Calculations on Ba2 La1 O6 Ta1 [R$\bar{3}$] (+0.8% uniaxial strain along [1-100]) with r²SCAN-L (remark: doubtful: a reported test of magnetic order or of stability may not show what is said of it) yield an energy relative to the unstrained cell of -0.565 meV/atom.

With r2SCAN, we obtain for As2 Ba1 Cu4 [Cmmm] (+2.4% biaxial strain in the (100) plane) (remark: doubtful) an energy relative to the unstrained cell of 8.919 meV/atom.

Calculations on Sn3S5Se [P31m] (+0.75% biaxial strain in the (0001) plane) with rVV10 yield an energy relative to the unstrained cell of 1.030 meV/atom and a mean in-plane stress, positive in tension of 0.902 GPa.

With LDA, we obtain for tetragonal AgInS$_{2}$ (-4.5% biaxial strain in the (001) plane) an energy relative to the unstrained cell of 16.23 meV/atom and a mean in-plane stress, positive in tension of -2.510 GPa.

With r2SCAN, we obtain for Bi1 Cu1 O1 Se1 [P4/nmm] (+0.75% biaxial strain in the (001) plane) an energy relative to the unstrained cell of 0.889 meV/atom and a mean in-plane stress, positive in tension of 1.075 GPa.

Calculations on CsRbH2S2 [Pm] (+0.75% biaxial strain in the (100) plane) with PET-OMat-S (machine-learned potential) yield an energy relative to the unstrained cell of 0.184 meV/atom and a mean in-plane stress, positive in tension of 0.137 GPa.

Calculations on Y2Ni2Ga [Immm] (-0.75% biaxial strain in the (001) plane) with PET-OMat-S (machine-learned potential) yield an energy relative to the unstrained cell of 0.829 meV/atom and a mean in-plane stress, positive in tension of -0.972 GPa.

Calculations on ordered Sr$_{0.75}$Ca$_{0.25}$O [Pm$\bar{3}$m] (+0.5% uniaxial strain along [001]) with PET-OMat-S (machine-learned potential) yield an energy relative to the unstrained cell of 0.167 meV/atom and a uniaxial stress, positive in tension of 0.673 GPa.

With r2SCAN, we obtain for Hg5 S1 Se1 Te3 [R3m] (+1% uniaxial strain along [0001]) an energy relative to the unstrained cell of 0.552 meV/atom and a uniaxial stress, positive in tension of 0.550 GPa.

With r2SCAN, we obtain for Rb2BiSbO4 [C2] (-3% uniaxial strain along [100]) an energy relative to the unstrained cell of 2.096 meV/atom and a uniaxial stress, positive in tension of -1.052 GPa.

Calculations on Li1 Te2 V1 [P6$_{3}$/mmc] (+2% biaxial strain in the (0001) plane, other dimensions held) with r2SCAN yield an energy relative to the unstrained cell of 7.179 meV/atom and a mean in-plane stress, positive in tension of 2.551 GPa.

Calculations on Si2 Sn1 [I$\bar{4}$m2] (-1% biaxial strain in the (001) plane) with GFN1-xTB (tight binding) yield an energy relative to the unstrained cell of 1.470 meV/atom and a mean in-plane stress, positive in tension of -0.950 GPa.

With r²SCAN+rVV10, we obtain for PdSiS3 [C2/m] (-2.25% uniaxial strain along [010]) an energy relative to the unstrained cell of 4.909 meV/atom and a uniaxial stress, positive in tension of -3.362 GPa.

Calculations on As1 Ba1 Pt2 [I$\bar{4}$2d] (-3% uniaxial strain along [110], other dimensions held) with r2SCAN (remark: doubtful) yield an energy relative to the unstrained cell of 7.052 meV/atom.

Calculations on As4 Mg1 Pb2 Zn1 [I$\bar{4}$] (+2.4% uniaxial strain along [100]) with r2SCAN yield an energy relative to the unstrained cell of 2.009 meV/atom and a uniaxial stress, positive in tension of 1.003 GPa.

Calculations on B4 MgSe (+2.25% uniaxial strain along [1-100], other dimensions held) with LDA yield an energy relative to the unstrained cell of 2.561 meV/atom and a uniaxial stress, positive in tension of 1.623 GPa.

Calculations on Al1 B1 N2 [P$\bar{4}$m2] (+1% biaxial strain in the (001) plane) with r2SCAN yield an energy relative to the unstrained cell of 2.392 meV/atom and a mean in-plane stress, positive in tension of 5.176 GPa.

Calculations on GeSi7 [Pmm2] (+1% uniaxial strain along [001]) with r2SCAN yield an energy relative to the unstrained cell of 0.819 meV/atom and a uniaxial stress, positive in tension of 1.325 GPa.

Calculations on AuCu I (+1% uniaxial strain along [100]) with PET-OMAD-S (machine-learned potential) yield an energy relative to the unstrained cell of 0.336 meV/atom and a uniaxial stress, positive in tension of 0.708 GPa.

With r2SCAN, we obtain for Bi1 F6 Tl1 [R$\bar{3}$] (+2.4% biaxial strain in the (10-10) plane) an energy relative to the unstrained cell of 2.212 meV/atom and a mean in-plane stress, positive in tension of 0.894 GPa.

Calculations on Si7C [Amm2] (+1.12% shear strain between [100] and [001]) with Tersoff (force field) yield an energy relative to the unstrained cell of 0.507 meV/atom and a shear stress of 0.854 GPa.

Calculations on Ba1 P3 [C2/m] (+3% biaxial strain in the (100) plane, other dimensions held) with PET-OMat-S (machine-learned potential) yield an energy relative to the unstrained cell of 12.30 meV/atom and a mean in-plane stress, positive in tension of 2.369 GPa.

Calculations on Al3 Ga1 N2 P2 [P3m1] (+4.5% biaxial strain in the (0001) plane) with PBEsol yield an energy relative to the unstrained cell of 34.56 meV/atom and a mean in-plane stress, positive in tension of 7.285 GPa.

With PBEsol+D3, we obtain for Cs2 Ge1 P2 [Ibam] (-2.4% biaxial strain in the (100) plane) an energy relative to the unstrained cell of 6.783 meV/atom and a mean in-plane stress, positive in tension of -1.448 GPa.

Calculations on ordered Cd$_{0.25}$Zn$_{0.75}$Se [R3m] (+2.4% biaxial strain in the (11-20) plane, other dimensions held) with Stillinger-Weber (force field) yield an energy relative to the unstrained cell of 12.35 meV/atom and a mean in-plane stress, positive in tension of 3.386 GPa.

Calculations on Hf5 S3 Se5 Te2 [P3m1] (+4.5% biaxial strain in the (0001) plane, other dimensions held) with r²SCAN+D3(BJ) yield an energy relative to the unstrained cell of 41.28 meV/atom and a mean in-plane stress, positive in tension of 5.331 GPa.

With r2SCAN, we obtain for Al3 As4 In3 Sb2 [P3m1] (-2% biaxial strain in the (11-20) plane) an energy relative to the unstrained cell of 8.552 meV/atom and a mean in-plane stress, positive in tension of -2.494 GPa.

Calculations on wurtzite ZnO [P63mc] (+2.4% biaxial strain in the (10-10) plane) with PBEsol yield an energy relative to the unstrained cell of 7.914 meV/atom and a mean in-plane stress, positive in tension of 4.548 GPa.

With rigid-ion Morse (force field), we obtain for antiferrodistortive SrTiO$_{3}$ (+1.2% shear strain between [110] and [001]) (remark: doubtful) an energy relative to the unstrained cell of 0.690 meV/atom and a shear stress of 1.512 GPa.

Calculations on Cs4Ca2Te3S [Cm] (+4.5% shear strain between [001] and [010]) with PET-OMat-S (machine-learned potential) yield an energy relative to the unstrained cell of 0.896 meV/atom and a shear stress of 0.171 GPa.

With MS1, we obtain for C3 Ca3 Se1 [Cmmm] (+1% uniaxial strain along [010]) an energy relative to the unstrained cell of 0.995 meV/atom and a uniaxial stress, positive in tension of 1.648 GPa.

Calculations on Ge1 Mg1 S4 Zn1 [I$\bar{4}$] (-1.2% uniaxial strain along [110]) with r2SCAN yield an energy relative to the unstrained cell of 0.683 meV/atom and a uniaxial stress, positive in tension of -0.836 GPa.